Crystal & Method & Shortest bond between an Ir atom of the adsorbate and an Ir atom of the surface [Å] & Length of the longest C-C bond within the adsorbed species [Å] & Longest Ir-C bond length in the adsorbate [Å] \\
\hline
Ir(EtCp) adsorbed on Ir(111) & rev-vdW-DF2 & 2.53 & 1.53 & 2.25 \\